Computed values

| Formula | Case | Method | Remark | Standard deviation of the whole ESR pattern from In, Ga and H hyperfine splittings [mT] | Standard deviation of the whole ESR pattern from In, Ga and H hyperfine splittings (without the nucleus that adds most) [mT] | Participation ratio of the spin (as a share of a cell of about 180 atoms) |
|---|---|---|---|---|---|---|
| a-InGaZnO (In:Ga:Zn = 10:1:1) | O vacancy (charge +1; the missing O was bonded to 3 In; nearest metals In at 1.7 Å, In at 2.2 Å, In at 2.3 Å, In at 3.2 Å and In at 3.6 Å) | LAK on r²SCAN geometries | not checked against measurements; a learned potential made the glass; this form is never the stable one in HSE06 | 364.6 | 17.3 | 0.040 |